Simulation summary

a single Ge adatom on Al(100); transition-state theory on r²SCAN+rVV10 (remark: this method missed its lab check on barriers; the prefactor is assumed, and may be tenfold off); exchange frequency per pathway with a surface atom at 25 °C: 0.023 s⁻¹; exchange frequency per pathway with a surface atom at 100 °C: 16 s⁻¹; exchange frequency per pathway with a surface atom at 250 °C: 27000 s⁻¹; exchange frequency per pathway with a surface atom at 400 °C: 1.6e+06 s⁻¹